Task: estimate the HSE06 ΔSCF on r2SCAN geometries result for an O atom (neighbours In at 2.11 Å (which has 6 O), In at 2.11 Å (6 O), In at 2.18 Å (6 O), In at 2.50 Å (5 O); 2.36 Å from the defect) at interstitial H (charge -1; as H on metal; nearest metals In at 1.8 Å, In at 2.3 Å, Ga at 2.4 Å, Ga at 2.6 Å and Ga at 2.9 Å) in In-Ga-O in the amorphous phase (In:Ga at. ratio 3:1) (remark: not checked against measurements; a learned potential made the glass; it may ionize in a larger cell; usually not the lowest form at this charge; without the cell's charged background, about 0.2 eV higher per unit of positive charge).
Answer: O 1s core-level shift (CLS) from the mean O binding energy in the pristine film -1.04 eV

Q: What does HSE06 on r2SCAN geometries give for interstitial H at the In core of the 30° Shockley partial in InP (F-43m) (Burgers vector 1/6⟨112⟩, line along ⟨110⟩, glide plane (111), core structure: glide set, with its core atoms paired along the line, one defect per 16.7 Å of line) (remark: not checked against measurements)?
A: The most stable charge state at the dislocation core with the Fermi level 65% of the way up the gap is 1 e, the most stable charge state in the bulk with the Fermi level 65% of the way up the gap is 1 e and the (+1/-1) transition level above the bulk valence band maximum for the defect in bulk material is 1.33 eV.

Task: estimate the r2SCAN-D4//ωB97X-D3(BJ) result for gaseous Hf(NMe2)3(NSi2H6) (name: tris(dimethylamido)(disilylamido)hafnium) (remark: not checked against measurements; the ion is at best metastable).
Answer: adiabatic EA -0.17 eV and vertical detachment energy of the anion 1.05 eV

Task: estimate the DD-PBE0 on HSE06 geometries result for a nearest-neighbor H_i–Zr_Al pair in sapphire (aluminium oxide) (charge -2, spin 1, about C3 symmetry, nucleus: Zr with 1 H at 1.78 Å and 6 O at 2.15 to 2.26 Å, part of the defect and with the most spin) (remark: hardly checked against measurements for such a metal; much of the isotropic part may be the PAW potential's error; the isotropic part is numerically unsure by about 3 MHz; the orbital term is left out, and may be large; the isotropic part lacks core polarization).
Answer: ⁹¹Zr Fermi contact term A_iso 143 MHz

Task: estimate the DD-PBE0 on HSE06 geometries result for Tc_Al in wurtzite aluminium nitride (P63mc, hexagonal) (charge -2, spin 2, about Cs symmetry, nucleus: Al with 4 N at 1.87 to 1.90 Å, 5.09 Å from the atom with the most spin, mean of 2 alike) (remark: the isotropic part lacks core polarization).
Answer: a_iso(²⁷Al) 4.01 MHz and b(²⁷Al) = (A∥ − A_iso)/2 0.34 MHz

Task: estimate the rev-vdW-DF2//r2SCAN+rVV10 result for the reaction Mg* + F* + CH3SH(g) → Mg(SCH3)* + HF(g) at a top Mg atom (originally bonded to 5 F) on MgF2(110) (1.58 nm² cell) (remark: not checked against measurements).
Answer: energy of reaction for ligand uptake 1.31 eV

Q: What does ωB97M-V//ωB97X-D3(BJ) give for the gas-phase dissociation Zr(NMe2)3(O2CH)⁺ → Zr(NMe2)3 + O2CH⁺ (rearranged) (remark: not checked against measurements)?
A: The dissociation energy at 0 K is 6.35 eV.

Task: estimate the PBEsol on r2SCAN+rVV10 geometries result for a (10-10) slab in vacuum with 6 cation layers cleaved from bulk wurtzite AlN (space group P6_3mc) (3×2 lateral cell (92 Å²), no adsorbates, 1 substitutional Lu at Al sites, dopants in cation layer 1 from the surface) (remark: the same calculation in r2SCAN+rVV10 missed its lab check).
Answer: ΔE_seg(Lu) relative to the middle of the film, < 0 if favorable -1.548 eV per Lu